Computed values

crystal	case	functional	remark	¹⁷O NMR quadrupolar coupling parameter C_Q [MHz]	quadrupolar asymmetry parameter ηQ
low-density non-crystalline InGaZnO4 (mass density 5.53 g/cm³)	O atom (bonded to 2 In and 1 Zn; 3.61 Å from the defect) at an O vacancy (charge +2; the missing O was bonded to 1 In, 2 Ga and 1 Zn; nearest metals Ga at 2.1 Å, Ga at 2.2 Å, In at 2.5 Å, Zn at 2.8 Å and Ga at 3.7 Å)	r²SCAN	such values missed their lab check; a learned potential made the glass	4.67	0.66